{"compound": "gas-phase reaction Hf(CH3O)(MeCp)2(CH3) + cyclo[OSiH2OSiH2] → Hf(OSiH2OSiH2CH3)(CH3O)(MeCp)2", "system": "second reactant: a molecular model of a siloxane ring of two Si; surface modeled: silica", "method": "PW6B95-D3(BJ)//ωB97X-D3(BJ)", "remark": "not checked against measurements", "reaction enthalpy at 298 K [kJ/mol]": -213.1}
{"compound": "gas-phase reaction ZnMe(OEt) → ZnMe(OH) + C2H4", "method": "r2SCAN-D4//PBE0-D3(BJ)", "remark": "not checked against measurements", "reaction enthalpy at 298 K [kJ/mol]": 56.3}